Calculated properties

With DFT (r2SCAN), we obtain for the hafnium iron silicide HfFe<sub>4</sub>Si<sub>2</sub> (Pnnm, orthorhombic) a shear modulus of 83 GPa and a Young's modulus of 213 GPa.